Calculated properties

| Compound | Space group | Case | Theory | Remark | Result | experimental value |
|---|---|---|---|---|---|---|
| tungsten tetrabromide oxide | #79 | - | GLLB-SC | - | reciprocal of the direction-averaged inverse hole effective mass 0.844 mₑ | - |
| TlZnCdBO3Cl2 | R3 | at 0.5 GPa | PBEsol0 | - | calculated bandgap 5.15 eV | - |
| Sc3In3HfSe8 | R-3m | - | BEEF-vdW | - | c13 16.77 GPa; c33 57.98 GPa; c44 17.90 GPa; Poisson's ratio (Voigt–Reuss–Hill average) 0.236; isotropic aggregate VP 3.516 km/s; polycrystalline shear wave velocity 2.067 km/s | - |
| cubic BaTiO3 | Pm-3m | - | MACE-MPA-0 (machine-learned potential) | - | modulus of rigidity (Hill average) 104.8 GPa; VRH-averaged elastic modulus E 261.5 GPa; c11 285.4 GPa; c12 115.9 GPa; c44 120.9 GPa; Poisson's ratio (Voigt–Reuss–Hill average) 0.247 | Young's modulus 120 GPa (cubic, ceramic, above Tc), C11 214 GPa (cubic), C12 140 GPa (cubic), C44 108 GPa (cubic, single crystal, paraelectric phase); BaTiO3 (tetragonal, P4mm): shear modulus 67 GPa (polycrystal, 293 K), Poisson's ratio 0.332 (293 K, polycrystal average from single-crystal data) |
| Au₆In₅Bi | #155 | +4.5% [1-100] uniaxial strain | r2SCAN | - | N(E) within ~0.4 eV of EF 0.357 states/eV per atom; stress along the uniaxial loading direction (positive for tension) 2.122 GPa | - |
| C₂N₂Se | #64 | at 6 GPa | r2SCAN+D3(BJ) | without LO-TO splitting | highest-frequency Γ mode without LO–TO splitting 2293 cm⁻¹ | - |
| TiFe₄Ir | #216 | collinear uudd ordering | HISS | - | net magnetization 0.00 μ_B/atom | - |
| Mn₂Rh₅Cu | #139 | at 4 GPa | PBEsol | not the ground state | net magnetization 0.00 μ_B/atom | - |
| Bi₂RuTiO₆ | #12 | - | TPSS | - | mean atomic volume 12.6 Å³ per atom | - |
| purple gold (AuAl₂) | - | [001]–[110] shear strain: +1.5% | r2SCAN | - | mean nearest-neighbour (NN) spacing 2.595 Å; shortest Au nearest-neighbour distance 2.595 Å; longest Au bond length in the first coordination shell 2.606 Å | - |
| EuNi₅AsP₂ | #63 | - | PBE+U | - | largest single-site spin moment (m_max) 6.700 μ_B | - |
| β-krypton(II) fluoride | - | at 8 GPa | rVV10 | - | reciprocal of the direction-averaged inverse hole effective mass 1.459 mₑ | - |